Calculated properties

We ran r²SCAN+rVV10 on Rb3MgGe2Br9 (P-3m1) and found that its E_form is -1.37 eV per atom.
We ran r2SCAN on Pd2ZnAl (P4/mmm) and found that its average volume of palladium atoms by Bader partitioning is 19.3 Å^3, its average volume of zinc atoms by Bader partitioning is 11.6 Å^3 and its average volume of aluminum atoms by Bader partitioning is 6.1 Å^3.